Simulation summary

Crystal	Space group	Functional	Average Bader volume of U [Å^3]	Average Bader volume of Ru [Å^3]	Average Bader volume of Zn [Å^3]
URu2Zn20	Fd-3m	r2SCAN meta-GGA	21.7	17.2	14.7